Simulation summary

Calculations on V2OH2F2 (C2/c) (+1.2% shear strain between [010] and [001]) with r²SCAN+rVV10 (remark: doubtful) yield an average electron effective mass of 4.44 m_0. With DFT (r2SCAN), we obtain for Ge6Si3C (R3m) a calculated bandgap of 0.00 eV. Calculations on NiAg6 (I4/mmm) with EAM (force field) yield a mean atomic volume of 16.4 Å³ per atom. With DFT (r2SCAN), we obtain for Ba2GaNbO6 (Fm-3m) (remark: doubtful) an average electron effective mass of 1.72 m_0. Calculations on Ta2Ru2SiGe (Pm) with hybrid DFT (HSE06) yield an E_form of -0.33 eV/atom. Calculations on Pt5CoCu4Bi2 (Cm) with DFT (r2SCAN) yield an E_form of -0.01 eV/atom. Calculations on WTaSSe3 (C2/m) with r²SCAN+D3(BJ) yield a mass per unit volume of 8.478 g/cm³, an avg. NN distance rNN of 2.490 angstrom, a cell parameter a of 26.18 angstrom, a unit cell dimension b of 3.348 angstrom, a lattice parameter c of 5.801 angstrom and a lattice angle β of the conventional cell of 102.4 deg. Calculations on Ru2Ni2Ge3Si (Pm) with DFT-PBEsol yield an electronic DOS in a window of about ±0.2 eV centered on the Fermi energy of 0.424 states/eV per atom.